First-principles data

When Si: silicon with 1 O and 2 H added, and 1 Si removed, structure 70c3cf is calculated with r2SCAN, the energy relative to the initial configuration is -1.12 eV.